compound  space group  case  functional  calculated gap between filled and empty levels [eV]
SnGeSi10  P3m1  C substituting for Si (site 9 of 10), 1 in 40  DFT-r2SCAN  0.000
Ge  P43212  Be_Ge defect (site 2 of 2), 1 in 24  DFT-PBEsol  0.000